First-principles data

| formula | space group | system | method | result |
|---|---|---|---|---|
| tetragonal Mg₄Pt₅Al | No. 123 | (110) surface, 8.3 Å film | r²SCAN | calculated bandgap energy 0.00 eV |
| tetragonal CuAlTe₂ (copper aluminum ditelluride) | No. 122 | Re substituting for Al (Re_Al), 1 in 8 | GAM | substitutional energy 2.92 eV |